Computed values

Formula, Case, Method, Remark, Result
Ru(0001) + (2×2)-O_hcp at θ = 1/4, "HfCl4 adsorbed on a full inhibitor layer of (dimethylamino)trimethylsilane (bound by SiMe3(NMe2) → SiC3H9* + C2H6N*; 1.1 per nm²), less one molecule per cell,, 1.76 nm² surface unit cell", rev-vdW-DF2//r2SCAN+rVV10, not checked against measurements, ΔE_ads for the molecularly adsorbed state (negative = stable) -2.50 eV
"amorphous MoO3 surface bearing 4.1 OH groups per square nanometer, a model of the native oxide on Mo metal", "reaction C2H3O2* + H2O → AcOH + OH* at a full inhibitor layer of acetic acid (bound by AcOH + OH* → C2H3O2* + H2O; 4.1 per nm²), surface cell area 1.46 nm², p = 10 Pa", transition-state theory on rev-vdW-DF2//r2SCAN+rVV10, "r2SCAN+rVV10 missed its lab check on layers' densities and losses; an upper limit; from a constrained structure, not a true saddle; one patch of a glass that a learned potential made; with estimated vibrations", "Arrhenius activation energy Ea with the adsorbed state as initial state, T = 250 °C 0.50 eV; base-10 logarithm of the unimolecular rate constant from the adsorbed state in s⁻¹ at 250 °C 9.0; log10 of the reactive sticking probability at 250 °C -3.6"
clean (110) surface of tungsten, "reaction Hf(NMe2)4 → C8H23HfN4* + H* (by C-H scission; Hf(NMe2)4 = tetrakis(dimethylamido)hafnium) at a full inhibitor layer of aniline (bound by aniline → C6H6N* + ½ H2; 2.7 per nm²), surface cell area 1.48 nm², p = 10 Pa", transition-state theory on optB88-vdW//r2SCAN+rVV10, "not checked against measurements; an unconfirmed saddle; the inhibitors move aside, over an unknown barrier; with estimated vibrations", base-10 logarithm of the unimolecular rate constant from the adsorbed state in s⁻¹ at 250 °C -1.6
amorphous HfO2 with 6.7 OH per nm², "bis(ethylbenzene)molybdenum adsorbed, 1.19 nm² cell", rev-vdW-DF2//r2SCAN+rVV10, not checked against measurements; crowded by its periodic images; one patch of a glass that a learned potential made, ΔE_ads for the molecularly adsorbed state (negative = stable) -1.15 eV
bare TiN(100), "RuO4 adsorbed on a full inhibitor layer of 1-hexyne (bound by BuCCH → C6H9* + ½ H2; 5.6 per nm²), 1.78 nm² cell, gas at 10 Pa", transition-state theory on optB88-vdW//r2SCAN+rVV10, "not checked against measurements; it binds more strongly between the inhibitors; its electronic state is in doubt; the adsorbed precursor is ionized, so this holds only at about one per cell; with estimated vibrations", "log10 θeq of the intact molecule at 250 °C, neglecting reactions -4.1"
"Mo(110), with half a layer of O in threefold hollows (2×1)", "tetrakis(ethylmethylamido)hafnium adsorbed, 1.12 nm² cell, gas at 10 Pa", transition-state theory on optB88-vdW//r2SCAN+rVV10, not checked against measurements; crowded by its periodic images, "log10 θeq of the intact molecule at 250 °C, neglecting reactions 0.0"
a-SiO2 with an OH site density of 4.1 sites/nm², "dicarbonyl(methylcyclopentadienyl)(nitrosyl)molybdenum adsorbed on a full inhibitor layer of (dimethylamino)trimethylsilane (bound by SiMe3(NMe2) + H* → SiC3H9* + C2H7N; 2.8 per nm²), less one molecule per cell,, 1.45 nm² surface unit cell", r2SCAN+rVV10, not checked against measurements; one patch of a glass that a learned potential made; the slab has a lower form, ΔE_ads for the molecularly adsorbed state (negative = stable) -0.72 eV
"NH2/NH-terminated amorphous Si3N4 (4.3 NH2/nm², 4.3 NH/nm²)", "reaction C8H18O3P* + H2 → OctPO3H2 + H* at a full inhibitor layer of octylphosphonic acid (bound by OctPO3H2 + NH2* → PC8H18O3* + NH3; 4.3 per nm²), surface cell area 1.16 nm², p = 10 Pa", transition-state theory on optB88-vdW//r2SCAN+rVV10, r2SCAN+rVV10 missed its lab check on layers' densities and losses; its edge-sharing tetrahedra may be unusually reactive; one patch of a glass that a learned potential made; the slab has a lower form, log10 of the reverse rate constant in s⁻¹ at 250 °C -1.3; EA (Arrhenius) for volatile product desorption at 250 °C 2.63 eV; log10 k in s⁻¹ for the product desorption step at 250 °C -4.5; log10 of the reactive sticking probability at 250 °C -30.1
clean (111) surface of copper, "reaction [C4H7O2]* + HfCl4 → Cl* + [C4H7O2]HfCl3* at a full inhibitor layer of butanoic acid (bound by nPrCOOH → C4H7O2* + ½ H2; 6.1 per nm²), less one molecule per cell,, 1.48 nm² surface unit cell", r2SCAN+rVV10, not checked against measurements; the top may be a constrained point on the way into the layer, TS energy relative to separated reactants 0.31 eV
a-Al2O3 with an OH site density of 7.2 sites/nm², "bis(acetylacetonato)dioxomolybdenum adsorbed on a full inhibitor layer of acetylacetone (enol) (bound by Hacac + OH* → C5H7O2* + H2O; 3.6 per nm²), less one molecule per cell,, surface cell area 1.11 nm², p = 10 Pa", transition-state theory on rev-vdW-DF2//r2SCAN+rVV10, not checked against measurements; crowded by its periodic images; one patch of a glass that a learned potential made; the slab has a lower form; with estimated vibrations, "log10 θeq of the intact molecule at 250 °C, neglecting reactions -6.4"
(0001) surface of cobalt with all fcc hollow sites occupied by hydrogen atoms, "tricarbonyl(trimethylenemethane)ruthenium adsorbed, 0.84 nm² surface unit cell", r2SCAN+rVV10, -, shift in the slab cell's dipole moment caused by adsorption (positive end towards vacuum counted as positive) 0.09 e Å; Φ(with adsorbate) − Φ(without adsorbate) -0.19 eV; ΔE_ZPE of adsorption 0.00 eV; harmonic adsorption entropy at 250 °C and 1 bar -169 J/(mol K)
"bare cubic TaN(100), distorted", "reaction Ta(NMe2)5 → Ta(NMe2)4* + NMe2* (Ta(NMe2)5 = pentakis(dimethylamido)tantalum) at a full inhibitor layer of aniline (bound by aniline → C6H6N* + ½ H2; 3.9 per nm²), less one molecule per cell,, 1.54 nm² cell", r2SCAN+rVV10, "not checked against measurements; from a constrained structure, not a true saddle; its electronic state is in doubt; the ideal slab's distortion is peculiar to this cell", "TS energy relative to separated reactants 1.17 eV; barrier height measured from the adsorbed state 2.27 eV; ΔETS, inhibited minus uninhibited surface, each at its best site 3.90 eV"
OH-covered wurtzite CoO(0001) (5.7 bridging OH/nm²) as a model for the native oxide on Co, "reaction [C4H9O3P]* + Ru(tmm)(CO)3 → [C4H9O3P]Ru(tmm)(CO)2* + CO (Ru(tmm)(CO)3 = tricarbonyl(trimethylenemethane)ruthenium) at a full inhibitor layer of butylphosphonic acid (bound by BuPO3H2 → PC4H10O3* + H*; 2.8 per nm²), less one molecule per cell,, 1.40 nm² surface unit cell", r2SCAN+rVV10, not checked against measurements; an unconfirmed saddle, TS energy relative to separated reactants 1.07 eV; barrier height measured from the adsorbed state 2.04 eV
bare (001) surface of tetragonal β-Mo2N-type W2N, "full inhibitor layer of (dimethylamino)trimethylsilane (bound by SiMe3(NMe2) → SiC5H14N* + ½ H2), 1.46 nm² slab cell, inhibitor loading 2.0 molecules/nm²", rev-vdW-DF2//r2SCAN+rVV10, r2SCAN+rVV10 missed its lab check on layers' densities and losses; its electronic state is in doubt; the slab has a lower form, mean energy of reaction per molecule -1.45 eV
hydroxylated (0001) surface of wurtzite ZnO with 5.6 bridging OH groups per nm², "reaction O-H* + Ru(EtCp)2 → O-Ru(EtCp)* + EtCpH (Ru(EtCp)2 = bis(ethylcyclopentadienyl)ruthenium) at a full inhibitor layer of (dimethylamino)trimethylsilane (bound by SiMe3(NMe2) + H* → SiC3H9* + C2H7N; 2.8 per nm²), less one molecule per cell,, surface cell area 1.44 nm², p = 10 Pa", transition-state theory on r2SCAN+rVV10, not checked against measurements; an unconfirmed saddle; the polar slab has an unscreened field; the separated products may be too high; with estimated vibrations, "log10(r_net / s⁻¹) per site at 150 °C, competing reactions neglected -17.4; log10(r_net / s⁻¹) per site at 250 °C, competing reactions neglected -14.4; log10(r_net / s⁻¹) per site at 350 °C, competing reactions neglected -12.3"
"Cu2O(100) with 5.6 bridging OH per nm² (a model of copper's native oxide), carrying the product of O-H* + MoOCl4 → O-MoOCl3* + HCl", "reaction MoOCl3* + H2 → MoHCl3(OH)*, 1.43 nm² cell", optB88-vdW//r2SCAN+rVV10, not checked against measurements; the precursor's own reaction is doubtful, "barrier height measured from the adsorbed state 1.66 eV; TS energy relative to separated reactants 1.54 eV; reaction energy with the products still adsorbed, referenced to the separated reactants 0.74 eV"
"H/Si0.5Ge0.5(100)-(2×1) (two H per dimer, one on each atom)", "reaction Si-H* + SiH3Cl → Si-Cl* + SiH4, surface cell area 1.22 nm², p = 10 Pa", transition-state theory on HSE06-D3(BJ)//r2SCAN+rVV10, r2SCAN+rVV10 missed its lab check on sticking probabilities; one random arrangement of the alloy; with estimated vibrations, base-10 logarithm of the unimolecular rate constant from the adsorbed state in s⁻¹ at 250 °C -3.7
Si(100)(2×1) saturated with one NH2/H pair per dimer (all NH2 on one side of the row), "reaction N-H* + HfCl4 → N-HfCl3* + HCl at a full inhibitor layer of butanethiol (bound by BuSH + NH2* → C4H9S* + NH3; 3.4 per nm²), less one molecule per cell,, surface cell area 1.18 nm², p = 10 Pa", transition-state theory on rev-vdW-DF2//r2SCAN+rVV10, "not checked against measurements; from a constrained structure, not a true saddle; with estimated vibrations", "log10(r_net / s⁻¹) per site at 150 °C, competing reactions neglected -3.4; log10(r_net / s⁻¹) per site at 250 °C, competing reactions neglected -2.1; log10(r_net / s⁻¹) per site at 350 °C, competing reactions neglected -1.7"
clean (111) surface of platinum, "reaction C4H7O* + H2O → butanal + OH* at a full inhibitor layer of butanal (bound by butanal → C4H7O* + ½ H2; 5.4 per nm²), surface cell area 1.67 nm², p = 10 Pa", transition-state theory on optB88-vdW//r2SCAN+rVV10, r2SCAN+rVV10 missed its lab check on layers' densities and losses; other bonds change too; the loss may only thin the layer, "log10(r_net / s⁻¹) per site at 150 °C, competing reactions neglected -17.2; log10(r_net / s⁻¹) per site at 250 °C, competing reactions neglected -13.8; log10(r_net / s⁻¹) per site at 350 °C, competing reactions neglected -11.5; log10(r_net / s⁻¹) per site at 450 °C, competing reactions neglected -9.8"